{"formula": "La3Rh3Bi4", "sg": "I-43d", "xc": "r²SCAN+rVV10", "λ_dip (reflectance) [nm]": 650, "reflectivity at the dip [%]": 35}